Computed values

PET-OMAD-S (machine-learned potential) run on Hg₂MgS₃ (space group Cm), Imm2 order finished: energy relative to the Cc order = -0.233 meV/atom
N12 run on As₃SnZn₂ (space group Cm), Cm order (remark: doubtful: it includes the strain energy of another functional's geometry) finished: energy relative to the Cc order = 7.832 meV/atom
HSE06 run on Mg3S2Se (space group Imm2) finished: energy relative to the Cc order = 0.225 meV/atom
r2SCAN run on copper germanium sulfide (space group Cm), Imm2 order finished: energy relative to the Cc order = 2.419 meV/atom
optB86b-vdW run on AlGaSSe₂ (space group Cm), Cm order with 57% unlike pairs (remark: doubtful: it includes the strain energy of another functional's geometry) finished: energy relative to the Cc order = -1.179 meV/atom